{"compound": "Al–N bond cleavage in Al(OH)₂(H₂O)-NHAl(OH)₂(H₂O) (a cluster model of AlN) by HCl in aqueous solution", "system": "3 further explicit waters, etchant at 1 mol/L, its parts already together, direct path with no adduct", "method": "ωB97M-V/C-PCM//B3LYP-D4", "remark": "this method missed its lab check; includes the metal's uptake of water; the metal may hold too few waters; forms with a further bridge, which can be much lower, were left out", "Gibbs energy of the reactant complex relative to the separated reactants (25 °C) [kJ/mol]": -61.1, "Gibbs energy of the transition state relative to the separated reactants (Al-Cl forms and Al-N breaks, 25 °C) [kJ/mol]": -6.6, "Gibbs energy of the product complex relative to the separated reactants (25 °C) [kJ/mol]": -90.0}
{"compound": "the aqueous cleavage of the Si-N bond of SiF3-N(CH3)2 (a cluster model of SiCN) by HF2⁻", "system": "3 further explicit waters, etchant at 1 mol/L, associative path", "method": "ωB97M-V/C-PCM//B3LYP-D4", "remark": "this method missed its lab check", "Gibbs energy of the reactant complex relative to the separated reactants (25 °C) [kJ/mol]": 37.6, "Gibbs energy of the first transition state relative to the separated reactants (Si-F forms and H transfer, 25 °C) [kJ/mol]": 38.5, "Gibbs energy of the first intermediate relative to the separated reactants (adduct, 25 °C) [kJ/mol]": -2.3, "Gibbs energy of the second transition state relative to the separated reactants (2 H transfers, 25 °C) [kJ/mol]": 11.2, "Gibbs energy of the second intermediate relative to the separated reactants (adduct, 25 °C) [kJ/mol]": -44.7, "Gibbs energy of the third transition state relative to the separated reactants (Si-F forms, 25 °C) [kJ/mol]": -29.1}
{"compound": "water attack on cluster-modeled SiO₂ (Si(OSiH₃)F₂-OSiH₃) with Si-O bond rupture in aqueous solution", "system": "4 further explicit waters, in pure water, associative path", "method": "PBE0-D3(BJ)/SMD//B3LYP-D4", "remark": "this method missed its lab check", "Gibbs energy of the reactant complex relative to the separated reactants (25 °C) [kJ/mol]": 30.1, "Gibbs energy of the first transition state relative to the separated reactants (Si-O forms, 25 °C) [kJ/mol]": 50.3, "Gibbs energy of the first intermediate relative to the separated reactants (adduct, 25 °C) [kJ/mol]": 32.2, "Gibbs energy of the second transition state relative to the separated reactants (H transfer, 25 °C) [kJ/mol]": 34.5, "Gibbs energy of the second intermediate relative to the separated reactants (adduct, 25 °C) [kJ/mol]": 28.8, "Gibbs energy of the third transition state relative to the separated reactants (2 H transfers, 25 °C) [kJ/mol]": 44.5}
{"compound": "H₂O₂/HF(aq) oxidation of SiF₃-H (Si-H bond)", "system": "3 further explicit waters, etchant at 1 mol/L, its parts already together, multistep oxidation", "method": "r2SCAN-D4/SMD//B3LYP-D4", "remark": "this method missed its lab check", "Gibbs energy of the reactant complex relative to the separated reactants (25 °C) [kJ/mol]": 22.8, "Gibbs energy of the first transition state relative to the separated reactants (Si-O forms and H transfer, 25 °C) [kJ/mol]": 31.8, "Gibbs energy of the intermediate relative to the separated reactants (adduct, 25 °C) [kJ/mol]": 15.6, "Gibbs energy of the second transition state relative to the separated reactants (H-O forms, Si-H breaks and O-O breaks, 25 °C) [kJ/mol]": 30.0, "Gibbs energy of the product complex relative to the separated reactants (25 °C) [kJ/mol]": -477.3}
{"compound": "water attack on cluster-modeled WO₃ (WO₂(OH)-OWO₂OH) with W-O bond rupture in aqueous solution", "system": "1 further explicit water, in pure water, hydrolysis", "method": "PBE0-D3(BJ)/SMD//B3LYP-D4", "remark": "this method missed its lab check; includes the metal's uptake of water; the metal may hold too few waters; forms with a further bridge, which can be much lower, were left out", "Gibbs energy of the reactant complex relative to the separated reactants (25 °C) [kJ/mol]": -12.3, "Gibbs energy of the transition state relative to the separated reactants (W-O breaks, 25 °C) [kJ/mol]": 19.9, "Gibbs energy of the product complex relative to the separated reactants (25 °C) [kJ/mol]": 0.9}
{"compound": "breaking of the Hf-O bond by HF(aq) in hafnium silicate modeled as the cluster Hf(OSiH₃)₂(OH)-OSiH₃", "system": "3 further explicit waters, etchant at 1 mol/L, a path on which the metal first binds the new group", "method": "ωB97M-V/SMD//B3LYP-D4", "remark": "this method missed its lab check; includes the metal's uptake of water; the metal may hold too few waters; forms with a further bridge, which can be much lower, were left out", "Gibbs energy of the reactant complex relative to the separated reactants (25 °C) [kJ/mol]": -57.2, "Gibbs energy of the first transition state relative to the separated reactants (Hf-F forms, 25 °C) [kJ/mol]": -14.1, "Gibbs energy of the first intermediate relative to the separated reactants (with the bond whole and a new group other than water on the metal, 25 °C) [kJ/mol]": -86.1, "Gibbs energy of the second transition state relative to the separated reactants (3 H transfers, 25 °C) [kJ/mol]": -53.3, "Gibbs energy of the second intermediate relative to the separated reactants (with the bond whole and a new group other than water on the metal, 25 °C) [kJ/mol]": -59.2, "Gibbs energy of the third transition state relative to the separated reactants (Hf-O breaks, 25 °C) [kJ/mol]": -25.8}
{"compound": "Al–P bond cleavage in Al(OH)₂(H₂O)-PH₂ (a cluster model of AlP) by HF in aqueous solution", "system": "3 further explicit waters, etchant at 1 mol/L, a path on which the metal first binds the new group", "method": "PBE0-D3(BJ)/SMD//B3LYP-D4", "remark": "this method missed its lab check; includes the metal's uptake of water; the metal may hold too few waters", "Gibbs energy of the reactant complex relative to the separated reactants (25 °C) [kJ/mol]": -24.4, "Gibbs energy of the first transition state relative to the separated reactants (Al-F forms and 3 H transfers, 25 °C) [kJ/mol]": 17.2, "Gibbs energy of the first intermediate relative to the separated reactants (with the bond whole and a new group other than water on the metal, 25 °C) [kJ/mol]": -55.5, "Gibbs energy of the second transition state relative to the separated reactants (H transfer, 25 °C) [kJ/mol]": -20.9, "Gibbs energy of the second intermediate relative to the separated reactants (with the bond whole and a new group other than water on the metal, 25 °C) [kJ/mol]": -88.7, "Gibbs energy of the product complex relative to the separated reactants (25 °C) [kJ/mol]": -116.5}
{"compound": "rupture of the B-O bond in the BSG cluster model BF₂-OSi(OH)₃ by HF with HCl (aq)", "system": "3 further explicit waters, etchant at 1 mol/L, its parts already together, associative path", "method": "ωB97M-V/C-PCM//B3LYP-D4", "remark": "this method missed its lab check", "Gibbs energy of the reactant complex relative to the separated reactants (25 °C) [kJ/mol]": 19.5, "Gibbs energy of the first intermediate relative to the separated reactants (adduct, 25 °C) [kJ/mol]": -15.9, "Gibbs energy of the second intermediate relative to the separated reactants (adduct, 25 °C) [kJ/mol]": -19.4, "Gibbs energy of the product complex relative to the separated reactants (25 °C) [kJ/mol]": -21.0}
{"compound": "Si(NH₂)₂F-N(SiH₃)₂ + N(CH₃)₄⁺/OH⁻ reaction in water (Si–N cleavage, silicon nitride cluster model)", "system": "3 further explicit waters, etchant at 1 mol/L, its parts already together, associative path", "method": "ωB97M-V/SMD//B3LYP-D4", "remark": "this method missed its lab check", "Gibbs energy of the reactant complex relative to the separated reactants (25 °C) [kJ/mol]": 31.8, "Gibbs energy of the first transition state relative to the separated reactants (Si-O forms and H transfer, 25 °C) [kJ/mol]": 41.0, "Gibbs energy of the intermediate relative to the separated reactants (adduct, 25 °C) [kJ/mol]": -15.0, "Gibbs energy of the second transition state relative to the separated reactants (Si-N breaks and H transfer, 25 °C) [kJ/mol]": 39.1, "Gibbs energy of the product complex relative to the separated reactants (25 °C) [kJ/mol]": -32.8}
{"compound": "Si–N bond cleavage in SiF₃-N(CH₃)₂ (a cluster model of SiCN) by HF in aqueous solution", "system": "3 further explicit waters, etchant at 1 mol/L, associative path", "method": "r2SCAN-D4/SMD//B3LYP-D4", "remark": "this method missed its lab check", "Gibbs energy of the reactant complex relative to the separated reactants (25 °C) [kJ/mol]": 26.4, "Gibbs energy of the first transition state relative to the separated reactants (Si-F forms and H transfer, 25 °C) [kJ/mol]": 41.2, "Gibbs energy of the first intermediate relative to the separated reactants (adduct, 25 °C) [kJ/mol]": 5.7, "Gibbs energy of the second intermediate relative to the separated reactants (adduct, 25 °C) [kJ/mol]": -66.4, "Gibbs energy of the third transition state relative to the separated reactants (Si-O forms, 25 °C) [kJ/mol]": -52.4, "Gibbs energy of the third intermediate relative to the separated reactants (adduct, 25 °C) [kJ/mol]": -86.7}
{"compound": "the aqueous cleavage of the Sc-O bond of ScF2(H2O)-OSc(OH)2(H2O) (a cluster model of Sc2O3) by HF with H3O⁺", "system": "3 further explicit waters, etchant at 1 mol/L, its parts already together, a path on which the metal first binds the new group", "method": "r2SCAN-D4/SMD//B3LYP-D4", "remark": "this method missed its lab check; includes the metal's uptake of water; the metal may hold too few waters; forms with a further bridge, which can be much lower, were left out", "Gibbs energy of the reactant complex relative to the separated reactants (25 °C) [kJ/mol]": -154.7}
{"compound": "cleavage of the Ge–Si bond by aqueous HF₂⁻ in the GeH₂(SiH₃)-SiH₃ cluster model of SiGe", "system": "6 further explicit waters, etchant at 1 mol/L, direct path with no adduct", "method": "ωB97M-V/SMD//B3LYP-D4", "remark": "this method missed its lab check", "Gibbs energy of the reactant complex relative to the separated reactants (25 °C) [kJ/mol]": 26.8, "Gibbs energy of the transition state relative to the separated reactants (Si-F forms, Ge-F forms, Ge-Si breaks and H transfer, 25 °C) [kJ/mol]": 161.5, "Gibbs energy of the product complex relative to the separated reactants (25 °C) [kJ/mol]": 18.0}